DFT results

TiZrBi2Br2, sheet / PBEsol / spin polarisation near the Fermi level 10.35 % / largest spin moment on one atom 0.377 μB
Co7Si4 (space group P-6m2), spins ferromagnetic / PBE / spin polarisation near the Fermi level -20.32 % / largest spin moment on one atom 0.875 μB